rVV10 gives As₂S₂Se (space group No. 14) (remark: doubtful: it relaxed to a cell whose proportions differ from the given one's by over 8%) a mean electron mass of 0.59 electron masses.
r²SCAN+rVV10 gives chalcopyrite CdGeP₂ (space group No. 122) an onset of strong absorption (10 per μm) of 2.097 eV, a reflectance at 589 nm of 40.66 %, a refractive index at 589 nm of 4.463, an extinction coefficient at 589 nm of 0.490, a refractive index at 193 nm of 1.519 and an extinction coefficient at 193 nm of 2.465. Experimentally, CdGeP2 (I-42d) has a refractive index of 3.15 (chalcopyrite, at 10600 nm).
GGA-PBEsol gives V₂GaC MAX phase a theoretical band gap of 0.00 eV.
HSE predicts that the (112̄0) surface of LiLa₂TaO₆ (space group No. 148) (5.7 Å thick) (remark: doubtful: it includes the strain energy of another functional's geometry) has a surface energy of 0.95 J/m².
LDA gives a neutral bismuth-site vacancy in CuSnBiSe₃ (space group No. 11) (vs. pure elements, 24 atoms/cell) (remark: doubtful: it includes the strain energy of another functional's geometry) a defect formation energy of 1.44 eV.
HISS gives a (112̄0) slab of Gd₂O₃ (t ≈ 7 Å, outermost Gd atoms replaced with Sc) a net moment of 1.40 μB per atom.
r²SCAN predicts that La4NiPdN4 (space group Cmmm) has a volume of 17.5 Å³ per atom.
HSE gives Hf substituting for Ti (site 1 of 2) in TaTi3C4 (space group Cmmm) (1 in 12) (remark: doubtful: it includes the strain energy of another functional's geometry) a substitution energy of 0.37 eV.
r²SCAN predicts that the (112̄0) surface of V₂SnO₆ (space group No. 162) (9.7 Å thick) (remark: doubtful: the run may have ended in a false, metastable or unconverged electronic or spin state) has an electron affinity of 5.62 eV.
GGA-PBEsol predicts that neutral fluorine in an interstitial position in In₃Ga₄P₅As₂ (space group No. 8) (42 atoms/cell) (remark: doubtful: it relaxed to a cell whose proportions differ from the given one's by over 8%) has a net spin moment of the cell of 0.227 μB and a largest spin moment on one atom of 0.028 μB.
HSE gives Mg2Hg2STe3 (space group Pm) a theoretical band gap of 0.97 eV.
r²SCAN+SOC predicts that the (100) surface of Fe₅Ga (space group No. 12) (3.4 Å thick) has a density of states within about 0.2 eV of the Fermi level of 0.660 states/eV per atom, a largest spin moment on one atom of 3.037 μB and a largest orbital moment on one atom, in size of 0.047 μB.